First-principles data

(Nb$_{0.75}$Cr$_{0.25}$)$_2$AlC [P6$_3$/mmc], chemically disordered alloy / DFT-r2SCAN / formation energy per atom: -0.43 eV/atom
Ag2Nb4O11 [R-3c], (10-14) surface, ending in O over Ag, from the bulk band edges / DFT-HSE06 / electron affinity χ: 3.82 eV
Se1 Zn1, interstitial copper (Cu$_{i}$) diffusion, zinc-blende, 1+ charge state / RPA+ on r2SCAN's orbitals (remark: this method missed its lab check) / migration energy for three-dimensional diffusion: 0.32 eV
InAlN (In fraction 0.883) [P6$_3$mc], chemically disordered alloy / DFT-r2SCAN / V/N: 14.9 Å³/atom
Ho1 In1 Pt1(11$\bar{2}$1) [P$\bar{6}$2m], outermost layer PtIn, subsurface Ho / DFT-r2SCAN / E$_{vac}$ − E$_F$: 4.11 eV
As1 Cu1 Ga2 S2 [I$\bar{4}$m2], carbon atom occupying an arsenic lattice site, at the allowed chemical potentials that minimize its formation energy / r2SCAN with HSE06 band edges / formation energy E$_f$ of the defect with charge 0 for a Fermi level at the top of the valence band: 1.66 eV / formation energy E$_f$ of the defect with charge -1 for a Fermi level at the top of the valence band: 1.74 eV
Ba2CaWO6 [I4/m], Ba on Ca's site / r2SCAN with HSE06 band edges / E$_{ZPL}$ (electron capture, initial charge +1): 3.11 eV / reorganisation energy λ for electron capture by a centre of charge +1: 1.43 eV / mean energy of the phonons coupled to electron capture by a center of charge +1: 57 meV / classical ΔE$_b$ for nonradiative electron capture at charge +1: 0.49 eV / vertical emission energy for radiative electron capture by the +1 state: 1.68 eV / luminescence band width at room temperature for capture of an electron by the defect with charge +1: 0.75 eV
Al2 Mg1 N4 Si1 [I$\bar{4}$2m], scandium atom occupying a magnesium lattice site / r2SCAN with HSE06 band edges (remark: further charges may be stable) / no-phonon line energy for hole trapping by the defect in charge state 0: 4.05 eV / lattice relaxation energy for hole capture by the 0 charge state: 0.73 eV / average vibrational quantum for hole capture by a center of charge 0: 81 meV / Huang–Rhys factor S (lower bound, hole capture, q = 0): 8.9 / classical hole capture barrier (q = 0): 3.80 eV / E$_{em}$ (radiative h⁺ capture, initial charge 0): 3.32 eV
Au1 Cu1 Ga2 O4 [P$\bar{6}$m2], gallium antisite on the copper site / r2SCAN with HSE06 band edges (remark: further charges may be stable) / E$_{ZPL}$ (electron capture, initial charge +1): 0.77 eV / reorganisation energy λ for electron capture by a centre of charge +1: 0.23 eV / mean energy of the phonons coupled to electron capture by a center of charge +1: 61 meV / lower bound on the Huang–Rhys factor S for electron capture in charge state +1: 3.9 / classical ΔE$_b$ for nonradiative electron capture at charge +1: 0.30 eV / vertical emission energy for radiative electron capture by the +1 state: 0.54 eV
As2 O6 Pb1 [P$\bar{3}$1m], silicon atom occupying an arsenic lattice site, at the allowed chemical potentials that minimize its formation energy / r2SCAN with HSE06 band edges (remark: further charges may be stable) / ΔH$_f$ (E$_F$ = E$_{VBM}$ + E$_g$/2): 0.45 eV
ordered Mg$_{0.5}$Zn$_{0.5}$O(1 1 0) [Pmc2$_1$], outermost layer MgZnO$_2$, subsurface MgZnO$_2$ / DFT-r2SCAN / out-of-plane displacement of outer oxygen atoms (positive away from the slab centre): -0.05 Å / out-of-plane displacement of outer zinc atoms (positive away from the slab centre): -0.35 Å / out-of-plane displacement of outer magnesium atoms (positive away from the slab centre): -0.17 Å
C2 Ge1 V4 Zn1(10$\bar{1}$1) [P$\bar{6}$m2], outermost layer Ge, subsurface V and C / DFT-r2SCAN / E$_{vac}$ − E$_F$: 4.08 eV
I1 N1 Th1 [P4/nmm], oxygen atom occupying an iodine lattice site, at the allowed chemical potentials that minimize its formation energy / r2SCAN+rVV10 with HSE06 band edges / ΔH$_f$ (E$_F$ = E$_{VBM}$ + E$_g$/2): 2.43 eV
pyrochlore Y$_2$Ir$_2$O$_7$(1 1 0), outermost layer YIrO$_3$, subsurface 2 O / DFT-r2SCAN / E$_{vac}$ − E$_F$: 4.22 eV
tetragonal ZrO$_2$, yttrium atom occupying a zirconium lattice site / DFT-HSE06 / charge-state transition level (+1/-1) referenced to the VBM: 1.26 eV / charge-state transition level (+1/-1) under the CBM: 4.46 eV
Ba3 Bi2 O16 P4(1 1 0) [C2/c], outermost layer O (out of 3 O), subsurface 2 O (out of 3 O) and Ba, from the bulk band edges / DFT-HSE06 / ionisation energy: 7.25 eV
monoclinic Ga$_2$O$_3$, chlorine–sulfur complex (Cl$_{O}$–S$_{O}$) / DFT-HSE06 (remark: Cl_O–S_O(+5) may not be converged; shallow levels aren't counted) / highest stable charge state: 5 e
Mo2 W1(0 1 0) [Fmmm], outermost layer Mo2 W1, subsurface Mo2 W1 / DFT-r2SCAN / E$_{vac}$ − E$_F$: 4.66 eV
Ba3 Ir2 Mg1 O9 [P6$_3$/mmc] / DFT-r2SCAN / first-neighbor distance r(Ir–O): 1.94 Å / first-neighbor distance r(Mg–O): 2.09 Å / first-neighbor distance r(Ba–O): 2.87 Å
Co2(OH)3Cl [C2/m], (110) surface, ending in half a plane of Co over H / r2SCAN+U / out-of-plane displacement of outer cobalt atoms (positive away from the slab centre): -0.11 Å
stannite-type Cu$_2$MnSnSe$_4$(0 0 1), outermost layer half a plane of Cu, subsurface 2 Se, pattern: 2 of 2 that end so, from the bulk band edges / DFT-HSE06 / ionisation energy: 5.38 eV
Ge1 Sc1 [Cmcm], Ge–Sc antisite pair, charge: 0 / DFT-r2SCAN / defect formation energy E$_{form}$ of a closely spaced antisite pair: 4.69 eV
Co2 Fe1 Mn1(1 0 1) [P4/mmm], outermost layer Co, subsurface Mn / DFT-r2SCAN / E$_{vac}$ − E$_F$: 4.06 eV
Ba1 O1 S1 Zn1(0 1 0) [Cmcm], outermost layer S, subsurface Ba / DFT-r2SCAN / out-of-plane displacement of outer sulfur atoms (positive away from the slab centre): -0.01 Å
Rh2O3 [Pbcn] / r2SCAN with HSE06 band edges / p-type pinning energy E$_{pin}$(p) − E$_{VBM}$: -0.97 eV / n-type Fermi-level limit below the conduction band edge: 0.26 eV
Ga1 In1 O4 Zn1, neutral oxygen vacancy (on the site with bonds of Ga 1.87, Zn 1.98, Zn 1.98, Ga 2.15 Å), ordered crystalline, neutral charge state / DFT-r2SCAN (remark: this method missed its lab check) / E$_{form}$ vs. ½ O$_2$(g): 4.24 eV
Ba1 Bi1 O6 Sb1 [P$\bar{3}$1c], tin atom occupying a bismuth lattice site, host decomposition products as atomic reservoirs / r2SCAN with HSE06 band edges (remark: further charges may be stable) / ΔH$_f$ (E$_F$ = E$_{VBM}$ + E$_g$/2): 1.22 eV
Zr4Ta2C5 [C2/m], neutral C vacancy, site 4h at 0 0.16 0.5, C-rich / DFT-r2SCAN / formation energy E$_f$: 1.97 eV
wolframite-type MgMoO$_4$, gadolinium atom occupying a magnesium lattice site / r2SCAN with HSE06 band edges (remark: further charges may be stable; 4f levels left out) / charge-state transition level (+1/0) under the CBM: 0.77 eV
Na1 S2 [I$\bar{4}$2d], phosphorus atom occupying a sulfur lattice site, at (0.12, 0.65, 0.65), Wyckoff 16e, for the growth condition that minimizes the defect's E$_f$ / r2SCAN with HSE06 band edges / ΔH$_f$ (E$_F$ = E$_{VBM}$ + E$_g$/2): 1.94 eV
Au3 Ga4 Si1 Sr2(1 0 0) [P$\bar{4}$m2], outermost layer SrAuGa$_2$Si, subsurface SrAu$_2$Ga$_2$ / DFT-r2SCAN / E$_{vac}$ − E$_F$: 3.74 eV
H1 K1, hydrogen vacancy migration, rock-salt, 1+ charge state / RPA+ on HSE06's orbitals / migration barrier for a nearest-neighbor hop of 4.00 Å: 0.46 eV